Calculated properties

Calculations on BuPO3H2 adsorbed on W(110), with half a layer of O in threefold hollows (2×1) (undissociated, 0.59 molecules/nm²) with r²SCAN+rVV10 yield a shortest bond from adsorbate O to surface W of 2.18 Å, a shortest hydrogen bond (O-H···O, from the adsorbate's H to the acceptor) of 1.75 Å, a largest change in P-O bond length on adsorption of 0.072 Å, a largest change in O-H bond length on adsorption of 0.035 Å and a largest change in P-C bond length on adsorption of -0.015 Å.